[r²SCAN+rVV10] Pnnm CuSe2(101) on P-4m2 InGaAs2(100) [zincblende (110)], fit 2 (remark: this method failed a lab check: work of separation): work of separation = 0.567 J/m²
[r²SCAN+rVV10] trigonal praseodymium(III) oxide (0001)/molybdenum diselenide (0001): work of separation = 0.362 J/m², shortest distance across = 3.11 Å, interface dipole = -0.0289 eV
[r²SCAN+rVV10] strontium (0001)/NdCd (110): work of separation = 1.19 J/m², shortest distance across = 3.47 Å, contact potential = -0.785 eV
[r²SCAN+rVV10] ruthenium aluminide (110)/tungsten mononitride (10-10): work of separation = 2.92 J/m², shortest distance across = 1.98 Å, contact potential = -0.289 eV